Calculated properties

hybrid DFT (HSE06) gives interstitial B near the a-HfO2/a-InGaZn4O7 interface (1.3 Å into the amorphous InGaZn4O7 from interface 2, bonded to 4 O at charge +3) (remark: one site in one model; shallow levels aren't counted; includes a wider rearrangement of the stack) a stable charge state across the a-InGaZn4O7 band gap of 3 e.